DFT results

crystal; symmetry; case; theory; result
Sr3ZrSn2O9; Cmmm; -; DFT-PBE; theoretical band gap Eg 2.30 eV
TlGaBi2; P4/mmm, #123; [100] axis strained uniaxially by -0.8%; DFT-PBEsol; "length of lattice vector c 4.978 angstrom; crystal density 10.34 g cm⁻³; nearest-neighbor distance averaged over all atoms 3.342 angstrom; minimum distance from Bi to its nearest neighbors 3.342 angstrom; distance from Bi to its farthest first-shell neighbor 3.449 angstrom; average lateral strain 0.422 %"
Zn2SeTe; P3m1, #156; at 2 GPa; Stillinger-Weber (force field); minimum optical phonon frequency ω_min at the Γ point (imaginary modes negative) 76.54 cm^-1
NbMoCu3Al3; Pm, #6; +3% [100]/[010] shear strain; SCAN; density of states N(E) averaged over approximately EF ± 0.4 eV 0.512 states/eV per atom
BaCaTi2O6; P4/mmm, #123; [001] axis strained uniaxially by -2%; rigid-ion Morse (force field); V/N 12.0 A^3/atom
VTaO4; P-4m2; at 4.5 GPa; DFT-PBEsol; total magnetic moment per atom 0.33 μB/atom
Sr6SiN2S; P4/mmm, #123; -; r2SCAN0; theoretical band gap Eg 1.60 eV
TiNbO4; P-4m2, #115; at 1.5 GPa; DFT-PBEsol; ΔV/V -0.881 %